First-principles data

orthorhombic BAlNSb (space group Pmm2) was studied in GGA-PBEsol, where its maximum distance from N to its first-shell neighbors equals 1.562 angstrom.
monoclinic ordered In0.25Al0.75N (space group Cm) (uniaxially strained by -3% along [010]) was studied in r2SCAN meta-GGA, where its maximum distance from N to its first-shell neighbors equals 2.115 angstrom and its ⟨ε⊥⟩ equals 0.726 %.
Within PBE+D3(BJ), orthorhombic ordered ZrNCl0.5Br0.5 (space group Pmm2) is found to have a maximum distance from N to its first-shell neighbors of 2.146 angstrom.
orthorhombic ordered W0.5Mo0.5N (space group Pmm2) (+1% isotropic strain within the (010) plane) was studied in DFT-LDA, where its maximum distance from N to its first-shell neighbors equals 2.202 angstrom and its perpendicular strain ε⊥ along the (010) normal equals -0.692 %.
Within r2SCAN meta-GGA, Zr6CN5 (space group P2/m) (+3.6% uniaxial strain along [100]) is found to have a maximum distance from N to its first-shell neighbors of 2.387 angstrom and a ⟨ε⊥⟩ of -0.842 %.
Within DFT-LDA, gamma-P3N5 (space group Imm2) is found to have a maximum distance from N to its first-shell neighbors of 1.740 angstrom.
Within r2SCAN meta-GGA, monoclinic ordered W0.25Mo0.75N (space group C2/m) (uniaxially strained by +1.5% along [010]) is found to have a maximum distance from N to its first-shell neighbors of 2.224 angstrom and a ⟨ε⊥⟩ of -0.348 %.
Within GGA-PBEsol, orthorhombic YSc2In2N5 (space group Immm) (-1% isotropic strain within the (100) plane) is found to have a maximum distance from N to its first-shell neighbors of 2.336 angstrom and a perpendicular strain ε⊥ along the (100) normal of 0.550 %.
orthorhombic ordered Ge1.5Si1.5N4 (space group Imm2) (+1% isotropic strain within the (001) plane) was studied in r2SCAN meta-GGA, where its maximum distance from N to its first-shell neighbors equals 1.992 angstrom and its perpendicular strain ε⊥ along the (001) normal equals -0.786 %.
Within GGA-PBE, monoclinic ordered Sc0.75In0.25N (space group C2/m) (-3% isotropic strain within the (001) plane) is found to have a maximum distance from N to its first-shell neighbors of 2.392 angstrom and a perpendicular strain ε⊥ along the (001) normal of 2.068 %.
Within GGA-PBEsol, orthorhombic Ga2AlN3 (space group Immm) (uniaxially strained by -2% along [100]) is found to have a maximum distance from N to its first-shell neighbors of 2.105 angstrom and a ⟨ε⊥⟩ of 0.418 %.
monoclinic Al2B3N2P3 (space group Cm) (uniaxially strained by +3% along [010]) was studied in DFT-LDA, where its maximum distance from N to its first-shell neighbors equals 1.914 angstrom and its ⟨ε⊥⟩ equals -0.531 %.
monoclinic ordered Hf0.2Zr0.4Ti0.4N (space group C2/m) (-1% isotropic strain within the (001) plane) was studied in GGA-PBE, where its maximum distance from N to its first-shell neighbors equals 2.309 angstrom and its perpendicular strain ε⊥ along the (001) normal equals 0.659 %.
In5Sc3N8 (space group Cmm2) was studied in GGA-PBEsol, where its maximum distance from N to its first-shell neighbors equals 2.175 angstrom.
monoclinic HfZr2CN2 (space group C2) (uniaxially strained by +2.4% along [010]) was studied in GGA-PBE, where its maximum distance from N to its first-shell neighbors equals 2.388 angstrom and its ⟨ε⊥⟩ equals -0.535 %.
GeSiN2O (space group Cm) (-0.5% uniaxial strain along [100]) was studied in GGA-PBE, where its maximum distance from N to its first-shell neighbors equals 1.852 angstrom and its ⟨ε⊥⟩ equals 0.083 %.